At the DFT (LDA) level, Sb replacing Se in chalcopyrite AlAgSe2 (1 in 16) shows a M_tot per cell of 0.999 μB and a largest on-site spin moment of 0.535 μB. At the DFT (r2SCAN) level, the (0 0 1) facet of TiTa2O6 [No. 136] (17.8 Å film) shows a net magnetization of 0.11 μB/atom. At the DFT (r2SCAN) level, the (1 0 0) facet of CuNb2Si2 [No. 71] (12.8 Å film) shows a DOS near EF (about ±0.2 eV) of 0.435 states/eV per atom. According to DFT (r2SCAN), a neutral Ti-on-Si antisite in CoTiSi [No. 129] (24-atom cell) has an average outward displacement of the defect's nearest neighbors of 0.006 Å and a maximum host-atom displacement of 0.125 Å.